Simulation summary

N2 adsorbed on Mo(110) precovered with 1.1 PhMe per nm², 1.75 nm² cell | rev-vdW-DF2 (remark: this method missed its lab check on clean surfaces; the clean surface's cell may differ in width) | shift in adsorption energy vs. the clean surface (positive if weaker) -0.02 eV